r²SCAN predicts that tetragonal SrPd3P [P4mm] has a field gradient Vzz (Sr) of -0.76 ×10²¹ V/m², a field gradient's asymmetry (Sr) of 0.00, a quadrupole coupling size (Sr) of 5.59 MHz, a highest NQR line (Sr) of 0.931 MHz, a field gradient Vzz (P) of -1.39 ×10²¹ V/m² and a field gradient's asymmetry (P) of 0.00.

r²SCAN gives tetragonal Cu2SbSe4 [P-42m] a field gradient Vzz (Cu) of 1.71 ×10²¹ V/m², a field gradient's asymmetry (Cu) of 0.56, a quadrupole coupling size (Cu) of 9.07 MHz, a highest NQR line (Cu) of 4.77 MHz, a field gradient Vzz (Sb) of -1.41 ×10²¹ V/m² and a field gradient's asymmetry (Sb) of 0.00.